r2SCAN predicts that the (010) face of monoclinic SnBiSe3 (tin bismuth selenide) (P21/m) (film 8.1 angstroms in thickness) has an E_vac − E_VBM of 5.17 eV.

PBEsol predicts that cubic SrAlO3 (strontium aluminum oxide) (Pm-3m) has an electronic density of states near the Fermi level (within about 0.4 eV) of 0.723 states/eV per atom, a GH of 76.64 GPa, a Hill-averaged Young's modulus of 198.7 GPa, a C11 of 282.9 GPa, a C12 of 102.0 GPa and a C44 of 68.57 GPa.

PET-OMat-S (machine-learned potential) predicts that orthorhombic Ru-Co-Al compound Ru5CoAl6 (Cmmm) has a formation energy from the elements of -0.62 eV atom⁻¹.

HSE06 predicts that the (001) face of monoclinic SrLa2SnO6 (strontium lanthanum tin oxide) (P21/c) (film 6.0 angstroms in thickness) has a mean NN distance of 2.199 Å, a film thickness measured between the outermost atomic centers of 4.869 Å and a shortest interatomic distance of 1.932 Å.

HISS predicts that a neutral Se vacancy (site 2 of 3) in a sheet of Hf2Pt2S3Se5 (36-atom cell) has a calculated max. energy gap near EF of 1.605 eV and a calculated occupied-unoccupied gap of 1.605 eV.

vdW-DF-cx predicts that a substitutional Na impurity at the Ca site (14-fold site) in hexagonal Ca5As3 (calcium arsenide) (P63/mcm) (site fraction 1/20) has an electronic density of states near the Fermi level (within about 0.4 eV) of 0.230 states/eV per atom.

r2SCAN gives a substitutional O impurity at the N site in monoclinic Hf2ZrCN2 (C2/m) (site fraction 1/10) an energy of substitution of -1.42 eV.

PET-MAD-S 1.6 (machine-learned potential) predicts that a substitutional Ge impurity at the Ga site (site 2 of 2) in orthorhombic ordered Ga0.75Al0.25As (Pmm2) (site fraction 1/12) has an energy of substitution of 0.96 eV.

MS2 predicts that hexagonal Sc10Ge3As3 (P-62m) has an electronic density of states near the Fermi level (within about 0.4 eV) of 0.681 states/eV per atom.

PBEsol gives a substitutional Ge impurity at the Bi site (8-fold site) in hexagonal Mg-La-Bi compound MgLa3Bi5 (P63/mcm) (site fraction 1/20) an electronic density of states near the Fermi level (within about 0.4 eV) of 0.579 states/eV per atom.

PBEsol predicts that the (010) face of monoclinic Ca3YZr2N6 (calcium yttrium zirconium nitride) (C2/m) (film 15.1 angstroms in thickness) has a WF of 3.79 eV.

HSE06 gives the (100) face of orthorhombic TlPbBr3 (thallium lead bromide) (Cmcm) (film 8.7 angstroms in thickness) a calculated bandgap energy of 3.68 eV.

PBEsol gives a neutral missing Sn atom in hexagonal Zr-Nb-Sn compound Zr3Nb2Sn3 (P63/mcm) (vs. pure elements, 32 atoms/cell) a defect formation energy of 3.87 eV.

r2SCAN gives a neutral missing Si atom (next to 1 Si, 5 Ta and 3 Zr) in monoclinic Zr2Ta3Si4 (zirconium tantalum silicide) (P21/c) (vs. pure elements, 36 atoms/cell) a defect formation energy of 2.83 eV.

PBEsol gives the (010) face of orthorhombic ScTi2N2 (scandium titanium nitride) (Immm) (film 4.1 angstroms in thickness) an electronic density of states near the Fermi level (within about 0.2 eV) of 0.707 states/eV per atom.

LDA predicts that the (101) face of tetragonal Sc2NiAl4Si2 (scandium nickel aluminum silicide) (I4/mmm) (film 7.8 angstroms in thickness) has a WF of 4.37 eV.